Calculated properties

Au2Ti (space group No. 139), Rh_Au, 1 in 18; DFT (PBEsol); density of states within about 0.4 eV of the Fermi level 0.627 states/eV per atom; spin polarisation near the Fermi level 5.35 %; net spin moment of the cell 0.669 μB; largest spin moment on one atom 0.231 μB
Ti4Zr2HfN7 (space group No. 160), Pb_Ti (site 1 of 4), 8.33% Pb; HSE06 hybrid DFT; density of states within about 0.4 eV of the Fermi level 0.224 states/eV per atom
Sr2CaNbO6 (space group P21/c), neutral Nb vacancy, 40-atom cell; r2SCAN+rVV10; density of states within about 0.4 eV of the Fermi level 0.237 states/eV per atom
Zr6C3N2 (space group No. 12); HSE06 hybrid DFT; density of states within about 0.4 eV of the Fermi level 0.260 states/eV per atom
BiSn4In4Sb3 (space group No. 156); r2SCAN meta-GGA; density of states within about 0.4 eV of the Fermi level 0.383 states/eV per atom; energy of mixing from InSnSb and InSnBi in the P3m1 structure 2.014 meV/atom
L12 Pd3V, K_V, 1 in 8; r2SCAN meta-GGA; density of states within about 0.4 eV of the Fermi level 0.888 states/eV per atom; spin polarisation near the Fermi level 48.29 %; net spin moment of the cell 9.19 μB; largest spin moment on one atom 1.706 μB
Ta5Al3 (space group Cmmm); r2SCAN meta-GGA; density of states within about 0.4 eV of the Fermi level 0.555 states/eV per atom
Hf4AlC2Se (space group P-6m2), Br substituting for Se, 1 in 4; OFR2; density of states within about 0.4 eV of the Fermi level 0.261 states/eV per atom
Pd9Ag2Sn (space group P4/mmm), Cd substituting for Sn, 1 in 4; HSE06 hybrid DFT; density of states within about 0.4 eV of the Fermi level 0.609 states/eV per atom
MoTiHfSi6 (space group No. 3); vdW-DF3-opt1; density of states within about 0.4 eV of the Fermi level 0.292 states/eV per atom
NbO-type tungsten mononitride, O_N, 1 in 12; rMS-RPBEl; density of states within about 0.4 eV of the Fermi level 0.288 states/eV per atom
Co5Se8 (space group No. 119), H_i (q = 0), 26-atom cell; mBEEF; density of states within about 0.4 eV of the Fermi level 0.438 states/eV per atom